Computed values

1. SnBi2Sr5O12 [P21/c]: r2SCAN volume 15 Å³ per atom
2. Ti2CO [R-3m]: r2SCAN shear modulus 147 GPa, Young's modulus 366 GPa
3. LSO (Lu2SiO5): r2SCAN+rVV10 elongation of the equilibrium shape 1.12, flatness of the equilibrium shape 1.11, share of the equilibrium shape on its main form of face 20 %, mean surface energy of the equilibrium shape 1.49 J/m², formation energy of a 5 nm particle -3.519 eV per atom, sphericity of the equilibrium shape 0.92
4. UDyO4 [Fd-3m]: r2SCAN (remark: 4f moments left out) largest atomic moment 0.91 μB, magnetisation 0.15 T, lead of parallel spins over the best other order 4 meV per magnetic atom